First-principles data

Compound & Symmetry & Case & Method & Remark & Result \\
\hline
CdHfNSb & P3m1 & - & GGA-PBE & - & density 7.041 g/cm³; mean distance to the nearest neighbour 2.273 Å; lattice constant a 4.171 Å; lattice constant c 6.678 Å; mean distance from the Hf site to its first shell of neighbours 1.924 Å \\
ScIn3O6 & R3 & - & LDA & doubtful: it includes the strain energy of another functional's geometry & formation energy -2.29 eV per atom \\
Ni4GeSi3 & Amm2 & +1.5% biaxial strain in the (001) plane & MACE-MPA-0 (machine-learned potential) & - & volume 12.2 Å³ per atom \\
B2NP & Cm & - & SevenNet-0+D3(BJ) (machine-learned potential) & - & bulk modulus 153 GPa \\